Calculated properties

- HfRhAs (Pnma): mBEEF density of electronic states g(E) within roughly 0.4 eV on either side of the Fermi level 0.236 states/eV per atom
- CuCoCr4S8 (F-43m), neutral Cr vacancy, 28-atom simulation cell: PBEsol (remark: doubtful) density of electronic states g(E) within roughly 0.4 eV on either side of the Fermi level 0.538 states/eV per atom, spin polarization P close to the Fermi level 51.69 %, total spin moment m_s of the cell 11.34 μ_B, maximum spin magnetic moment on a single atom 2.412 μ_B
- Ag6SnSb (P4/mmm): BEEF-vdW density of electronic states g(E) within roughly 0.4 eV on either side of the Fermi level 0.276 states/eV per atom
- Ta2W3 (P4/mmm), Ti replacing W (site 3 of 4), substitution level 1/24: OFR2 density of electronic states g(E) within roughly 0.4 eV on either side of the Fermi level 0.676 states/eV per atom
- MgLaCuGa (F-43m), Pb replacing Mg, substitution level 1/8: LDA density of electronic states g(E) within roughly 0.4 eV on either side of the Fermi level 0.424 states/eV per atom
- V2GaC MAX phase: HSE06 density of electronic states g(E) within roughly 0.4 eV on either side of the Fermi level 0.404 states/eV per atom
- ScPt2Zn (P63/mmc): optB88-vdW density of electronic states g(E) within roughly 0.4 eV on either side of the Fermi level 0.414 states/eV per atom
- ZrTiSn (P-62m): r2SCAN+SOC density of electronic states g(E) within roughly 0.4 eV on either side of the Fermi level 0.690 states/eV per atom
- Ge3Si2C (P3m1): PBEsol density of electronic states g(E) within roughly 0.4 eV on either side of the Fermi level 0.136 states/eV per atom
- ordered AgGaTe1.5Se0.5 (Fmm2): PBEsol density of electronic states g(E) within roughly 0.4 eV on either side of the Fermi level 0.135 states/eV per atom, mixing enthalpy with respect to P-4m2 AgGaTe2 and P-4m2 AgGaSe2 7.745 meV atom⁻¹
- ordered In0.5Al0.5As (Amm2): r2SCAN density of electronic states g(E) within roughly 0.4 eV on either side of the Fermi level 0.307 states/eV per atom
- MoCo (Pmma): optB88-vdW density of electronic states g(E) within roughly 0.4 eV on either side of the Fermi level 1.008 states/eV per atom
- fluorite-type PtSn2 (Fm-3m), Ta replacing Sn, substitution level 1/16: optB88-vdW density of electronic states g(E) within roughly 0.4 eV on either side of the Fermi level 0.428 states/eV per atom
- Ca2AgCu3Sn4 (P-4m2), neutral antisite Cu on the Sn sublattice (site 1 of 3), 30-atom simulation cell: rev-vdW-DF2 density of electronic states g(E) within roughly 0.4 eV on either side of the Fermi level 0.416 states/eV per atom
- Ti9VSi6 (P312), neutral vanadium self-interstitial, 32-atom simulation cell: r2SCAN density of electronic states g(E) within roughly 0.4 eV on either side of the Fermi level 0.657 states/eV per atom
- CaAuAgIn (F-43m), neutral Ca vacancy, 32-atom simulation cell: PBEsol density of electronic states g(E) within roughly 0.4 eV on either side of the Fermi level 0.401 states/eV per atom
- Al3N2As (P63mc): PBEsol density of electronic states g(E) within roughly 0.4 eV on either side of the Fermi level 0.164 states/eV per atom
- alpha-tungsten monocarbide, Re replacing W, substitution level 1/18: r2SCAN density of electronic states g(E) within roughly 0.4 eV on either side of the Fermi level 0.117 states/eV per atom
- ScCoP (Pnma), neutral Sc vacancy, 24-atom simulation cell: HISS density of electronic states g(E) within roughly 0.4 eV on either side of the Fermi level 0.301 states/eV per atom
- Hf4MoPd3 (P4/mmm): r2SCAN+SOC density of electronic states g(E) within roughly 0.4 eV on either side of the Fermi level 0.816 states/eV per atom
- Ti3Pt (Pm-3n), Cd substituting for Ti, 4.17% Cd: r2SCAN density of electronic states g(E) within roughly 0.4 eV on either side of the Fermi level 1.088 states/eV per atom
- Ru3CoRh2Al6 (Cmmm), Pt substituting for Co, 1 in 4: PBEsol (remark: doubtful: it relaxed to a cell whose proportions differ from the given one's by over 8%) density of electronic states g(E) within roughly 0.4 eV on either side of the Fermi level 0.469 states/eV per atom
- TiRh2Si (I4/mmm): HSE06 density of electronic states g(E) within roughly 0.4 eV on either side of the Fermi level 0.164 states/eV per atom
- Sc4SbS2 (P2_1/m), neutral Sb vacancy, 28-atom simulation cell: MS-PBEl density of electronic states g(E) within roughly 0.4 eV on either side of the Fermi level 0.620 states/eV per atom
- Ti2TaMoSi4 (Pmm2), neutral Mo vacancy, 32-atom cell: PBEsol density of electronic states g(E) within roughly 0.4 eV on either side of the Fermi level 0.592 states/eV per atom
- ScPdZn4 (F-43m), neutral interstitial H, 24-atom simulation cell: HSE12s density of electronic states g(E) within roughly 0.4 eV on either side of the Fermi level 0.427 states/eV per atom
- YPd6Zn5 (Cmmm): HSE06 density of electronic states g(E) within roughly 0.4 eV on either side of the Fermi level 0.239 states/eV per atom
- Zr2V3Ir (R-3m): AM05 density of electronic states g(E) within roughly 0.4 eV on either side of the Fermi level 0.895 states/eV per atom
- NiAu4Cu2 (I4/mmm), neutral Ni vacancy, 28-atom simulation cell: vdW-DF-cx (remark: doubtful: the average over energy may be far from the value at the Fermi level itself, and can even change the other way) density of electronic states g(E) within roughly 0.4 eV on either side of the Fermi level 0.432 states/eV per atom
- ZrNbSe2Te2 (P2/m), Cl replacing Te, substitution level 1/8: rVV10 density of electronic states g(E) within roughly 0.4 eV on either side of the Fermi level 0.490 states/eV per atom
- Hf2ScNb5C8 (Cmmm), well-separated dopants: HSE03 density of electronic states g(E) within roughly 0.4 eV on either side of the Fermi level 0.251 states/eV per atom
- Hf2Zr2Co2In5 (P2/m): HSE06 density of electronic states g(E) within roughly 0.4 eV on either side of the Fermi level 0.361 states/eV per atom